Task: estimate the DFT-PBE result for Sb<sub>Sn</sub> (site 2 of 3) in CdSn<sub>5</sub>O<sub>6</sub> [Pmm2] (1 out of 10).
Answer: density of states within about 0.4 eV of the Fermi level 0.139 states/eV per atom

Task: estimate the DFT-r2SCAN result for ScIn<sub>2</sub>Ga<sub>3</sub>Al<sub>6</sub>P<sub>12</sub> [P1] (remark: doubtful: it includes the strain energy of another functional's geometry).
Answer: energy of mixing from InGaAl2P4 and ScGaAl2P4 in the Pm structure -0.118 meV/atom

Q: What does DFT (LDA) give for SnSiGeO<sub>6</sub> [P2]?
A: The energy of formation is -2.2 eV/atom.

Q: What does DFT-PBE give for a (110)-oriented surface of Fe<sub>4</sub>Ni [I4/m] (d<sub>slab</sub> = 9.0 Å)?
A: The work function is 4.0 eV.

Task: estimate the DFT (LDA) result for CoNi<sub>2</sub>B<sub>3</sub> [C2/m].
Answer: density of states within about 0.4 eV of the Fermi level 0.391 states/eV per atom

Q: What does PET-OMAD-S+D3(BJ) (machine-learned potential) give for a (010)-oriented surface of ordered Cd<sub>0.5</sub>Zn<sub>0.5</sub>Se [Cm] (d<sub>slab</sub> = 4.1 Å)?
A: The surface energy is 0.5 J/m2.

Task: estimate the GLLB-SC result for WTe<sub>2</sub> [R3m] (remark: doubtful).
Answer: mean electron mass 0.46 m_e

Q: What does PBE+D3(BJ) give for ordered SnS<sub>0.25</sub>Se<sub>1.75</sub> [Pm]?
A: The hole mass (harmonic mean over directions) is 0.664 m_e.